DFT results

[DFT (r2SCAN)] TlMnTeO6 (space group #149): product of resistivity and electron mean free path along the least favourable axis = 60.1 ×10⁻¹⁶ Ω m², transport spin polarization Pt = -2 %
[DFT (r2SCAN)] Ti3Nb3Ge2Si (space group #189): product of resistivity and electron mean free path along the least favourable axis = 41.5 ×10⁻¹⁶ Ω m²
[DFT (r2SCAN)] Y3Al5 (space group #63): product of resistivity and electron mean free path along the least favourable axis = 28.4 ×10⁻¹⁶ Ω m²
[DFT (r2SCAN)] Mg4ZrAg (space group P4/mmm): product of resistivity and electron mean free path along the least favourable axis = 39.5 ×10⁻¹⁶ Ω m²